Simulation summary

| Crystal | Case | Theory | Remark | Trap energy ET − EV for the +3/+1 transition, with respect to the In0.5Ga0.5As valence band [eV] | Trap energy ET − EV for the +2/+1 transition, with respect to the In0.5Ga0.5As valence band [eV] | Trap energy ET − EV for the +1/-1 transition, with respect to the In0.5Ga0.5As valence band [eV] |
|---|---|---|---|---|---|---|
| V_As near the interface of Al2O3 with cation-terminated In0.5Ga0.5As(001) | 4.8 Å into the In0.5Ga0.5As from interface 2, the lower cation-terminated (001) face of In0.5Ga0.5As against Al2O3, at a site bonded to 2 Ga + 2 In | HISS | one site in one model; one charge is only metastable; the same calculation in HSE06 missed its lab check | -0.01 | -0.32 | 0.94 |